Within r2SCAN with semicore states, a Ga atom (bonded to 4 O at 1.83 to 1.92 Å) in low-density amorphous structure of InGaZnO4 at 5.53 grams per cubic centimetre (pristine, quenched model 6) (remark: such values missed their lab check; a learned potential made the glass) is found to have a C_Q (e²qQ/h) of ⁷¹Ga of 23.6 MHz.